First-principles data

## Sr2FeCrO5 (No. 26), (010) surface, on: anion
r2SCAN+U results
adsorption energy of H on an anion: -1.20 eV

## CuMg2InTe4 (No. 121)
HSE06 hybrid DFT results
calculated least direct gap: 1.76 eV
calculated band gap with spin-orbit coupling: 1.52 eV

## Cs2GaBTe5 (P-1)
r2SCAN+rVV10 results
density: 4.80 g/cm³
energy above competing phases: 72 meV/atom
cohesive energy: 3.19 eV/atom

## PtSbAs (No. 62)
r2SCAN meta-GGA results
net magnetic moment: 0.00 μB/atom

## LiY2AgTe4 (P3m1)
HSE06 hybrid DFT results
calculated band gap: 1.40 eV

## ZnMnSnO4 (No. 91), (001) surface
r2SCAN meta-GGA results
adsorption energy of whole NH3 in r2SCAN: -0.62 eV

## Zr8Ga3Ge11BiTe (No. 38)
r2SCAN meta-GGA results
net magnetic moment: 0.00 μB/atom

## Ag3CrF6 (No. 167), (01-12) surface
the study of adsorption in HSE06 (starting from r2SCAN's structures) results
adsorption energy of CO by HSE06: -0.68 eV